DFT results

Formula, Symmetry, Method, Result
Na5CuO2S, P4/mmm, DFT (r2SCAN), bulk-to-shear modulus ratio 2.07; vl 5.32 km/s; transverse wave speed cT 2.88 km/s; mean sound velocity vm 3.22 km/s; Debye temperature 363 K; minimum lattice thermal conductivity κ_min 0.89 W/(m K)
Fe2Ni6Ga, C2/m, DFT (r2SCAN), net magnetization 1.11 T; DOS spin polarization at EF -54 %